First-principles data

crystal & symmetry & system & functional & remark & result \\
\hline
Al(CH$_3$)$_2$ClF adsorbed on the Al-terminated Al$_3$Ta(110) surface & - & - & rev-vdW-DF2 & - & net Bader charge of the adsorbate -0.98 e; work-function difference between the surface with and without the adsorbate, one adsorbate per 1.4 nm² 0.30 eV; highest-frequency harmonic mode of the adsorbate 3006 cm-1 \\
CaCuIn2 & Cmcm & r2SCAN structure, axes a < c < b & r2SCAN with spin–orbit coupling + Boltzmann transport with a constant mean free path & the same calculation in r2SCAN missed its lab check & apparent carrier density 1/(e·abs(⟨R$_H$⟩)) at 295 K 9.17 ×10²² cm⁻³; Hall mobility μ$_H$ at 295 K per nanometer of mean free path 0.345 cm²/(V s) \\
low-density a-InGaZnO$_4$ (ρ = 5.53 g/cm³) & - & O atom (bonded to 2 Ga and 1 Zn; 1.77 Å from the defect) at interstitial H (charge -1; as a hydroxyl; nearest metals Ga at 2.4 Å, In at 2.6 Å, In at 2.8 Å, Ga at 2.8 Å and In at 2.8 Å) & r²SCAN & such values missed their lab check; a learned potential made the glass; the structure isn't a minimum in HSE06; metals trap two of the electrons, and in HSE06 such forms are almost never as stable as charge +1; includes a lasting rearrangement of the glass & ¹⁷O quadrupole coupling C_Q (eQV_zz/h) 4.68 MHz; electric field gradient asymmetry parameter 0.53 \\
tetragonal Sc$_3$Rh$_5$B$_2$ (scandium rhodium boride) & P4/mbm & structure optimized with r2SCAN & r2SCAN with spin–orbit coupling + Boltzmann transport with a constant mean free path & the same calculation in r2SCAN missed its lab check; so anisotropic that a polycrystal's value can lie far from the mean & ordinary Hall effect (OHE) coefficient in a weak a-axis magnetic field at 295 K (negative for electrons) 6.59 ×10⁻¹⁰ m³/C; low-field ordinary Hall coefficient R$_H$ at 295 K for B ∥ c 16.7 ×10⁻¹⁰ m³/C; direction-averaged ordinary low-field Hall coefficient R$_H$ at 295 K (negative for electrons) 9.98 ×10⁻¹⁰ m³/C \\
Sn-doped m-ZrO$_2$ (P21/c), 25 cat% Sn & - & zero pressure, one Zr$_{24}$Sn$_8$O$_{64}$ SQS & r2SCAN+rVV10 & not checked against measurements & bulk modulus (Voigt–Reuss–Hill average) 199 GPa; shear modulus (Voigt–Reuss–Hill average) 80 GPa \\
2H-AlN & - & Ge$_{\mathrm{Al}}$-Si$_{\mathrm{Al}}$ pair, lowest-energy configuration for each charge state & DD-r2SCAN & the pair may not be bound; not checked against measurements & minimum eigenvalue of the elastic dipole tensor P(q = +2), electron chemical potential at the VBM (positive for a defect that expands the host) -11.0 eV; median eigenvalue of P$_{ij}$ for q = +2 and E$_F$ = E$_v$ (positive = lattice expansion) -10.8 eV; most positive principal value of the elastic dipole tensor for charge state +2, Fermi level pinned at the VBM (positive for an expansive defect) 9.3 eV \\
elementary step Mo(NH)F* + H* → Mo(NH)* + HF* on β-Mo$_2$N(001) with mixed Mo/N termination & - & - & harmonic transition-state theory on RPBE//rev-vdW-DF2 & the program warned about an electronic state; the barrier may be far too high, as the path may not begin at the reactant's lowest pose & log10 k$_b$ (s⁻¹ per site, unit coverages) at 300 °C 11.3 \\
clean monoclinic HfO$_2$($\bar{1}$11) slab & - & surface Hf atom (bonded to 6 O, and to Cl of the adsorbate; 0.9 Å below the adsorbate-free surface's top heavy atom) beside the adsorbed product of the step MoO2Cl2 → MoO2Cl* + Cl*, at a coverage of 0.76/nm² & r2SCAN+rVV10 & the product may have lower forms & shortest Hf–O bond length 2.03 angstrom; Hf-O bond length (max) 2.38 angstrom; bond length between surface Hf and adsorbate Cl 2.94 angstrom \\
substitutional Si_Hf defect at the (010) 180° domain wall of Pca2_1 HfO$_2$ & - & with the tetragonal pattern reversed and the polar layers in register, which is locally Pbca, at +1% biaxial strain across the polar axis, charge 0, defect at (0, 0, 0) of the non-polar parent's cell, one defect per 53 Å² of wall, wall moving with oxygen crossing the cation plane & r2SCAN on r2SCAN+rVV10 geometries & not checked against measurements & pristine-wall migration barrier for the same area of wall 0.898 eV \\
the reaction N2H4* + I* → NH2NH* + HI* on N/Ti-terminated TiN(100) & - & - & RPBE//rev-vdW-DF2 & a lower minimum lies just before the saddle & E$_a$ relative to separately adsorbed reactants 1.62 eV \\
gaseous SiF2Cl2 & - & name: dichlorodifluorosilane & PBE0-D3(BJ)//ωB97X-D3(BJ) & not checked against measurements & anion VDE 2.88 eV \\
polar orthorhombic HfO$_2$ (space group 29) with cation-site Al at 6.25% and compensating O vacancies on 1.56% of the O sublattice & - & (111)-oriented film at +1% epitaxial strain, biaxial, one Hf$_{30}$Al$_2$O$_{63}$ special quasirandom structure, uniform switching through the Pbcm phase, oxygen ions passing through the cation planes & r2SCAN+rVV10 & this method missed its lab check; real films switch at far lower fields & ideal coercive field from the steepest point of the switching energy profile, forward 18.3 MV/cm; backward-switching intrinsic E$_c$, from the steepest gradient of the energy–polarization path 17.4 MV/cm \\
solid C4H16B2N2 (SMILES C[N+]1(C)[BH2-][N+](C)(C)[BH2-]1) & - & molecular crystal in the P$\bar{1}$ structure, primitive cell of 1 formula unit & rev-vdW-DF2 & this method missed its lab check on differences between like compounds; this functional's sublimation energies depend on the pseudopotentials & static-lattice sublimation energy 73.4 kJ/mol; heat of sublimation at 298 K 68.4 kJ/mol; intermolecular cohesive energy (molecules fixed in their crystal conformation) 74.3 kJ/mol; single-molecule energy change on optimisation in vacuo from the solid-state geometry -0.9 kJ/mol \\
amorphous mixed oxide of indium, gallium and zinc in the atomic proportions 2:1:2 & - & O atom (bonded to 3 In and 1 Zn; 3.10 Å from the defect) at an O vacancy holding one H (charge +1; as H on metal; the missing O was bonded to 3 In; nearest metals In at 2.1 Å, In at 2.1 Å, In at 2.6 Å, In at 3.3 Å and Zn at 3.5 Å) & r²SCAN & not checked against measurements; a learned potential made the glass; without the cell's charged background, about 0.2 eV higher per unit of positive charge; with the core hole its sign may differ & O 1s BE shift (initial state only) vs. mean O BE of the defect-free film 0.19 eV; initial-state ΔBE(O 1s) vs. the same atom without the defect 0.07 eV \\
cubic RuAl intermetallic & Pm$\bar{3}$m & (301) surface, unreconstructed, vicinal to Al-ended (100), lowest-energy edge termination in PBEsol at midway chemical potentials, whose least coordinated atom is Al with 6 neighbours, with 0.5 more Al atoms per period than the crystal and its terraces would have & PBEsol & not checked against measurements & specific surface energy (chemical potentials midway between the pure elements' limits) 1.85 J/m^2 \\
the gas-phase reaction MoOF4 + SiH3OH → Mo(OSiH3)(OH)F4 & - & second reactant: a molecular model of a lone silanol, in its smallest model; surface modeled: silica & transition-state theory with Eckart tunneling on CCSD(T)//ωB97X-D3(BJ) (ωB97X-V for some structures) & not checked against measurements; its basis overbinds saddles with such heavy atoms, so the barrier is probably too low & log10 of the high-pressure-limit rate constant (cm³ molecule⁻¹ s⁻¹) at 100 °C -28.1; log10 of the high-pressure-limit rate constant (cm³ molecule⁻¹ s⁻¹) at 200 °C -25.4; log10 of the high-pressure-limit rate constant (cm³ molecule⁻¹ s⁻¹) at 300 °C -23.6; log10 of the high-pressure-limit rate constant (cm³ molecule⁻¹ s⁻¹) at 400 °C -22.2 \\
gaseous CHFClBr & - & name: bromochlorofluoromethane & ωB97M-V//ωB97X-D3(BJ) & not checked against measurements & AEA (anion consists of loosely bound fragments) 1.03 eV \\
Pbcn-phase HfO$_2$ with In and Nb substituting 6.25% and 6.25% of the cations, respectively & - & zero pressure, one Hf$_{28}$In$_2$Nb$_2$O$_{64}$ SQS & r2SCAN+rVV10 & not checked against measurements & energy difference from the polar Pca2_1 phase, E − E(Pca2_1) 50.4 meV per formula unit \\
tin-alloyed rutile TiO$_2$ containing 1 Sn in place of Ti per 8 formula units & - & coherent (110) epitaxy on SnO$_2$, film symmetry Cm, indexed on the ideal rutile cell with a ≤ b & PBEsol & not checked against measurements; the cell is polar, so this may be a frozen ferroelectric's response; undoped rutile TiO2 comes out much too soft; includes local shifts around the defects & ionic dipole moment per unit volume from formal charges 28.5 μC cm⁻² \\
the reaction MoO2Cl2* + B* → MoO2Cl* + BCl* on Mo(321) & - & - & optB88-vdW//rev-vdW-DF2 & the same calculation in rev-vdW-DF2 missed its lab check; only an estimate, as no saddle converged & E$_a$ relative to separately adsorbed reactants 1.24 eV \\
gaseous AlH(OtBu) & - & name: (tert-butoxo)hydridoaluminium & ωB97M-V without VV10//ωB97X-D3(BJ) & - & μ 1.52 D \\
W(NH$_2$)$_2$⁻ + NH$_2$ channel of dissociative attachment to W(NH$_2$)$_3$ in the gas phase & - & - & r2SCAN-D4//ωB97X-D3(BJ) & not checked against measurements & 0 K thermochemical limit for the reaction 3.57 eV \\
Cu(111) (clean surface) & - & RuO4 adsorbed on a full inhibitor layer of 1,3-dimethylimidazol-2-ylidene (bound by IMe → C5H7N2* + ½ H2; 3.4 per nm²), less one molecule per cell,, A = 1.48 nm² per cell & transition-state theory on rev-vdW-DF2//r2SCAN+rVV10 & not checked against measurements; the inhibitors move aside, over an unknown barrier; with estimated vibrations & Arrhenius activation energy of molecular desorption at 250 °C 2.97 eV; decadic logarithm of the molecular desorption rate constant in s⁻¹ at 150 °C -18.4; decadic logarithm of the molecular desorption rate constant in s⁻¹ at 250 °C -11.6; decadic logarithm of the molecular desorption rate constant in s⁻¹ at 350 °C -7.0 \\
vacant O site in amorphous Ga–Zn oxide (Ga:Zn = 5:1) & - & S1 (174-atom structural model) & r2SCAN + transition-state theory & a learned potential made the glass; not checked against measurements; corrected for the glass's own relaxation; a lower path may be missing & log10 D$_{eff}$ [cm²/s] (T = 100 °C, E$_F$ = CBM, trapping at q = 0) -27.6; log10 D$_{eff}$ [cm²/s] (T = 200 °C, E$_F$ = CBM, trapping at q = 0) -22.1; log10 D$_{eff}$ [cm²/s] (T = 300 °C, E$_F$ = CBM, trapping at q = 0) -18.6; log10 D$_{eff}$ [cm²/s] (T = 400 °C, E$_F$ = CBM, trapping at q = 0) -16.1 \\
free-standing brookite TiO$_2$(001) slab with 6 cation layers & - & indexed with a = 9.2 Å, b = 5.4 Å, c = 5.1 Å, coverage of 2 HF per 50 Å² on each surface & one-shot HSE06 on r2SCAN+rVV10 orbitals and geometries & not checked against measurements; these methods wrongly put other TiO2 phases below rutile & E$_{rel}$ (refs. bulk P42/mnm rutile and free HF, 0 K) -31.5 meV per cation; bulk energy of the corresponding polymorph with respect to rutile (P42/mnm) -42.7 meV per cation \\
ring-opening reaction of cyclo[CCCCHCH]* to adsorbed CCHCHCC over Ru(10$\bar{1}$5) & - & - & r2SCAN+rVV10//rev-vdW-DF2 & the same calculation in rev-vdW-DF2 missed its lab check & reaction barrier measured from the adsorbed reactant 0.20 eV \\
amorphous SiO$_2$ with 4.1 OH/nm² & - & reaction Ru(acac)2(CO)2 → Ru(acac)2(CO)* + CO (Ru(acac)2(CO)2 = bis(acetylacetonato)dicarbonylruthenium) at a full inhibitor layer of bis(dimethylamino)dimethylsilane (bound by SiMe2(NMe2)2 + H* → SiC4H12N* + C2H7N; 2.1 per nm²), less one molecule per cell,, A = 1.45 nm² per cell & r2SCAN+rVV10 & not checked against measurements; an unconfirmed saddle; one patch of a glass that a learned potential made; the reference layer relaxed to a lower form; the slab has a lower form & transition-state energy referenced to the reactants at infinite separation 1.41 eV; surface reaction barrier starting from the adsorbed state 2.49 eV; shift of the transition-state energy by the inhibitor, inhibited less uninhibited surface, each at its best site 0.60 eV \\
(Al, Ta) co-doped rutile TiO$_2$ with 1 Al and 1 Ta on Ti sites in 8 formula units & - & lowest-energy configuration found, (110) film under 0% biaxial strain, space group Cm, ideal rutile axes with a ≤ b, single domain at 0 K and constant strain & r2SCAN+rVV10 with PBEsol's Born charges and ε∞ & this method missed its lab check; for one orientation of the dopants; the cell is polar, so this may be a frozen ferroelectric's response; undoped rutile TiO2 comes out much too soft & lowest principal static dielectric constant 85.4; intermediate principal component of the diagonalized static dielectric tensor 88.9; maximum static dielectric eigenvalue ε$_{max}$ 146 \\
cubic Li$_2$AgSn intermetallic & F$\bar{4}$3m & structure optimized with r2SCAN & r2SCAN + Boltzmann transport with a constant mean free path & this method missed its lab check & ordinary low-field Hall coefficient R$_H$ at 295 K (negative for electrons) 2.41 ×10⁻¹⁰ m³/C \\
GaN(10$\bar{1}$0) surface with one terminal Ga-F bond per top-layer Ga and one terminal N-H bond per top-layer N & - & etch step *NH + HBr(g) → Br (on 1 Ga) + *NH-H (HBr splitting its H-Br bond), simulation cell of 0.99 nm² & r2SCAN+rVV10 & charges from the smooth valence density & net charge of the gas-derived atoms at the transition state from Bader analysis -0.07 e; overall Bader (AIM) charge on the atoms of gas-phase origin with the products adsorbed on the surface -0.02 e \\
2H-WS$_2$ & - & H$_{\mathrm{i}}$, 2H, exp. lattice constants, q = +1, D$_{3h}$ defect symmetry & RPBE & - & ⟨d(H–W)⟩ over 3 W neighbors of the defect H 1.853 angstrom \\
cubic IrAl intermetallic & Pm$\bar{3}$m & free-standing (111) slab, 3.03 nm thick,, 35 atomic planes, top and bottom surfaces terminated by aluminum & PBEsol on rescaled r2SCAN geometries & not checked against measurements & per-atom excess energy E$_{exc}$ vs. bulk (0 K, extra atoms vs. Al metal) 0.080 eV per atom; excess energy per unit nominal surface area at 0 K with metallic aluminum as the reference for surplus atoms 1.44 J/m^2 \\